## (112̄0)-oriented Al₂Ga₃P₂Sb₃ surface (space group No. 160), 6.2 Å film
DFT-PBEsol results
E_vac − E_CBM: 4.91 eV

## (010)-oriented Zn₂CaRb₂S₄ surface (space group No. 12), 7.9 Å film
DFT-PBEsol results
E_vac − E_CBM: 2.63 eV

## (100)-oriented Sn₄CdSe₅ surface (space group No. 139), 8.4 Å film
SCAN+rVV10 results
E_vac − E_CBM: 3.99 eV

## (100)-oriented In₃P₂As surface (space group No. 31), 10.5 Å film
TASK results
E_vac − E_CBM: 3.39 eV

## (112̄0)-oriented Zn₃S₂Se surface (space group No. 156), 5.8 Å film
DFT-r2SCAN results
E_vac − E_CBM: 3.41 eV

## PtSn₂S₄Se₂, neutral Sn vacancy (next to 3 S and 3 Se) in a sheet, 27-atom cell
SCAN+rVV10 results
remark: doubtful
E_vac − E_CBM: 5.34 eV

## (110)-oriented BiAuSr₂ surface (space group No. 225), 13.9 Å film
mTASK results
E_vac − E_CBM: 1.42 eV

## ordered InSe₀.₅S₀.₅, neutral Se vacancy in a sheet, 32-atom cell
EV93 results
remark: doubtful
E_vac − E_CBM: 3.98 eV

## (010)-oriented BiAsS₃ surface (space group No. 62), 7.5 Å film
DFT-r2SCAN results
E_vac − E_CBM: 4.00 eV

## (010)-oriented SnSr₂O₂S₂ surface (space group No. 12), 7.6 Å film
DFT-PBEsol results
E_vac − E_CBM: 2.80 eV

## Bi₂S₂Te (space group No. 166), ultrathin sheet, 3 layers
optB86b-vdW results
E_vac − E_CBM: 5.04 eV

## (0001)-oriented AlBa₃N₃ surface (space group No. 176), 11.1 Å film
DFT-HSE06 results
E_vac − E_CBM: 1.79 eV